Formula; Symmetry; Functional; Result; measured
mercury sulfide; No. 59; r²SCAN+rVV10 shifted to the HSE06 gap; "long-wavelength refractive index 2.95; high-frequency dielectric constant ε∞ 8.71; refractive index n (λ = 589 nm) 3.14; Δn(λ → ∞) 0.351; optical birefringence at 589 nm 0.201; direct absorption edge (α = 1 μm⁻¹) 0.93 eV"; "HgS (cinnabar): refractive index = 2.905 (at 589 nm, birefringent crystal); HgS (cinnabar, P3121): size of the birefringence = 0.351 (single crystal, at 589 nm); HgS (β, cubic, F-43m): electronic permittivity = 11.3"
Cl2 I2 Pd1 Tl2; No. 25; r²SCAN+rVV10 shifted to the HSE06 gap; "long-wavelength refractive index 2.22; high-frequency dielectric constant ε∞ 4.93; refractive index n (λ = 589 nm) 2.40; Δn(λ → ∞) 0.281; optical birefringence at 589 nm 0.464; direct absorption edge (α = 1 μm⁻¹) 2.36 eV"; -
Cs1 Ge1 Rb1 Se3; No. 12; r²SCAN+rVV10 shifted to the HSE06 gap; "long-wavelength refractive index 2.08; high-frequency dielectric constant ε∞ 4.32; refractive index n (λ = 589 nm) 2.19; Δn(λ → ∞) 0.131; optical birefringence at 589 nm 0.156; direct absorption edge (α = 1 μm⁻¹) 2.83 eV"; -
Cs1 F7 Hg2 Na2; No. 139; r²SCAN shifted to the HSE06 gap; "long-wavelength refractive index 1.60; high-frequency dielectric constant ε∞ 2.57; refractive index n (λ = 589 nm) 1.63; Δn(λ → ∞) 0.017; optical birefringence at 589 nm 0.021; Abbe value 32"; -
Na2ZnGe2Se6; I4/mcm; r²SCAN+rVV10 shifted to the HSE06 gap; "long-wavelength refractive index 2.44; high-frequency dielectric constant ε∞ 5.95; refractive index n (λ = 589 nm) 2.63; Δn(λ → ∞) 0.275; optical birefringence at 589 nm 0.328; direct absorption edge (α = 1 μm⁻¹) 2.86 eV"; -
C8H8Br2N2O3; Cc; r²SCAN+rVV10 shifted to the HSE06 gap; "long-wavelength refractive index 1.73; high-frequency dielectric constant ε∞ 2.99; refractive index n (λ = 589 nm) 1.75; Δn(λ → ∞) 0.092; optical birefringence at 589 nm 0.102; Abbe value 38"; -
Cu1 Ga1 Hg2 S4; No. 82; r²SCAN shifted to the HSE06 gap; "long-wavelength refractive index 2.87; high-frequency dielectric constant ε∞ 8.22; refractive index n (λ = 589 nm) 2.90; Δn(λ → ∞) 0.084; optical birefringence at 589 nm 0.060; direct absorption edge (α = 1 μm⁻¹) 0.99 eV"; -
K₂Nd(NO₃)₅·2H₂O; No. 43; r²SCAN shifted to the HSE06 gap; "long-wavelength refractive index 1.59; high-frequency dielectric constant ε∞ 2.53; refractive index n (λ = 589 nm) 1.61; Δn(λ → ∞) 0.087; optical birefringence at 589 nm 0.093; Abbe value 42"; -